r2SCAN gives gallium(III) antimonide (GaSb) [F-43m] (shear plane (110), shear direction [1-10], remaining stresses zero) a lowest phonon frequency (over a small supercell's wavevectors without the translations, negative if imaginary, at 24.5% shear strain) of 1.44 THz.

r2SCAN gives titanium monoaluminide (TiAl) [P4/mmm] (L1₀, in-plane biaxial tension on (110) with εxx = εyy and σzz = 0, z normal to the plane) a lowest phonon frequency (over a small supercell's wavevectors without the translations, negative if imaginary, at 4% biaxial strain) of 1.72 THz.

r2SCAN gives cadmium(II) selenide (CdSe) [P63mc] (wurtzite phase, under pure shear stress on the (0001) plane in the [2-1-10] direction) a lowest phonon frequency (over a small supercell's wavevectors without the translations, negative if imaginary, at 24.5% shear strain) of 0.55 THz.

r2SCAN predicts that HfC [Fm-3m] (in shear on (111) along [11-2], other stresses relaxed) has a lowest phonon frequency (over a small supercell's wavevectors without the translations, negative if imaginary, at 14% shear strain) of 2.27 THz and a lowest phonon frequency (over a small supercell's wavevectors without the translations, negative if imaginary, at 17.5% shear strain) of 0.35 THz.

r2SCAN gives trigermanium tetranitride (Ge3N4) [P63/m] (β-Si3N4 type, [0001] tension, other stress components relaxed) a lowest phonon frequency (over a small supercell's wavevectors without the translations, negative if imaginary, at 17.5% tensile strain) of 2.77 THz.

r2SCAN gives Cu3Sn [Pmmn] (D0a structure, axes b < c < a, in shear on (001) along [010], other stresses relaxed) a lowest phonon frequency (over a small supercell's wavevectors without the translations, negative if imaginary, at 12.2% shear strain) of 1.68 THz.